Computed values

formula, case, functional, remark, segregation energy from a substitutional site in bulk CuAl2 (negative if bound) [eV]
Cl substitution for Cu at the (112)[1-10] symmetric tilt GB in CuAl₂ (θ phase), "solute on the Cu site 1.6 Å away from the interface plane, boundary area of 0.83 nm² per solute atom", r²SCAN, not checked against measurements; the solute relaxes over 1 Å off that site, -1.02